Computed values

[r2SCAN meta-GGA] Sc4C2Se (Cmcm): dNN(Sc–C) = 2.27 angstrom, dNN(Sc–Se) = 2.69 angstrom
[r2SCAN meta-GGA] KYP2O6 (C2/c): dNN(P–O) = 1.52 angstrom, dNN(Y–O) = 2.22 angstrom, dNN(K–O) = 2.58 angstrom
[r2SCAN meta-GGA] scandium rhodium silicide Sc2Rh5Si3 (Cmc2_1): dNN(Rh–Si) = 2.33 angstrom, dNN(Sc–Si) = 2.66 angstrom, dNN(Sc–Rh) = 2.75 angstrom
[r2SCAN meta-GGA] La2RhPt4Sn3 (P-4m2): dNN(Pt–Sn) = 2.62 angstrom, dNN(Rh–Pt) = 2.82 angstrom, dNN(La–Pt) = 3.08 angstrom
[r2SCAN+rVV10] Na(NH3)2Br (C2/c): dNN(N–H) = 1.01 angstrom, dNN(Na–N) = 2.42 angstrom, dNN(H–Br) = 2.66 angstrom
[r2SCAN+rVV10] Ra2SrBi2 intermetallic (Cmc2_1): dNN(Sr–Bi) = 3.27 angstrom, dNN(Ra–Bi) = 3.61 angstrom
[r2SCAN+U] potassium calcium molybdenum oxide K3Ca2MoO6 (C2/m): dNN(Mo–O) = 1.94 angstrom, dNN(Ca–O) = 2.33 angstrom, dNN(K–O) = 2.64 angstrom
[r2SCAN+rVV10] yttrium silver chloride YAg3Cl7 (Cm): dNN(Ag–Cl) = 2.52 angstrom, dNN(Y–Cl) = 2.62 angstrom
[r2SCAN meta-GGA] LuHSe (P-6m2): dNN(Lu–H) = 2.16 angstrom, dNN(Lu–Se) = 2.89 angstrom
[r2SCAN meta-GGA] FeCoIr2 intermetallic (I4/mmm): dNN(Co–Ir) = 2.61 angstrom, dNN(Fe–Ir) = 2.61 angstrom
[r2SCAN meta-GGA] YCoSn3 intermetallic (I4mm): dNN(Co–Sn) = 2.40 angstrom, dNN(Y–Sn) = 3.30 angstrom
[r2SCAN meta-GGA] ZrNb3 (Cmcm): Nb–Nb nearest-neighbor distance = 2.80 angstrom, dNN(Zr–Nb) = 2.95 angstrom